First-principles data

| Compound | Space group | Case | Functional | Work function [eV] |
|---|---|---|---|---|
| Ag6ZnIn2 | Cmcm | (010) surface | r2SCAN | 4.22 |
| Tm2In3 | P4/m | (210) surface | r2SCAN | 3.77 |
| trigonal AcHf2N3 | No. 164 | (01-11) face | r2SCAN | 2.35 |
| TiSb2 | I4/mcm | (112) surface | r2SCAN | 4.47 |
| monoclinic Mn3Te6Tl2 | No. 12 | (130) face | r2SCAN | 4.82 |
| orthorhombic RuSn4 | No. 68 | (041) face | PBEsol | 4.15 |
| Ru2B3 | P63/mmc | (11-28) surface | r2SCAN | 4.54 |
| tetragonal Hg2Sr3 | No. 127 | (310) face | r2SCAN | 2.75 |
| tetragonal SiTi2 | No. 140 | (211) face | PBEsol | 4.25 |
| tetragonal Ba4Nb3O10 | No. 139 | (001) face | r2SCAN | 2.05 |
| monoclinic HfN3Sc2 | No. 12 | (131) face | r2SCAN | 1.99 |
| hexagonal Fe3Pt | No. 194 | (10-11) face | r2SCAN | 4.27 |